Simulation summary

compound	system	functional	remark	stable charge state q at EF = EV (amorphous InGa3Zn2O8) [e]	thermodynamically stable charge state for EF at the a-InGa3Zn2O8 CBM [e]
In replacing Hf near the interface of an amorphous HfO2 layer on amorphous InGa3Zn2O8	a-HfO2 side, 2.2 Å from interface 2, site with 6 O nearest neighbors	TASK	one site in one model; shallow levels aren't counted	1	-1
N replacing O near the interface of an amorphous Al2O3 layer on amorphous InGa3Zn2O8	distance to interface 1 = 1.1 Å, in a-InGa3Zn2O8, nearest neighbors 2 × Ga, 1 × In	TASK	one site in one model; shallow levels aren't counted; includes a wider rearrangement of the stack; a more oxidized form may be more stable; its depth differs with its charge	5	-1